{"compound": "tetragonal Au3Mg4", "space_group": "No. 139", "system": "(110) in-plane biaxial strain of +3.6%", "method": "HSE06 hybrid DFT", "calculated band gap [eV]": 0.00}
{"compound": "CaLaIr4As4", "space_group": "P4/mmm", "system": "+3% biaxial strain in the (001) plane", "method": "DFT (PBEsol)", "calculated band gap [eV]": 0.00}
{"compound": "tetragonal BeMnS2", "space_group": "No. 122", "method": "r2SCAN meta-GGA", "calculated band gap [eV]": 2.84}
{"compound": "rhombohedral CdHg3S2Te2", "space_group": "No. 160", "method": "MS-PBEl", "calculated band gap [eV]": 0.00}